First-principles data

- orthorhombic SnGe4Si [Imm2], at 1.5 GPa: MS2 calculated direct band gap 0.377 eV